According to optB88-vdW//rev-vdW-DF2, HCO adsorbed on Ir(211) precovered with 1.6 (EtCp) per nm² (1.82 nm² cell) (remark: the same calculation in rev-vdW-DF2 missed its lab check on clean surfaces) has a formation energy taking CH₄(g), H₂O(g) and H₂(g) as reference states of 0.58 eV.